First-principles data

At the HSEsol level, a (110)-oriented surface of Mg5AgIn4 (P4/mmm, No. 123) (9.2 Å thick film) shows a calculated energy gap of 0.00 eV.

According to HSE06 hybrid DFT, ordered Mg1.5Zn4.5Al (Immm, No. 71) has a calculated energy gap of 0.00 eV.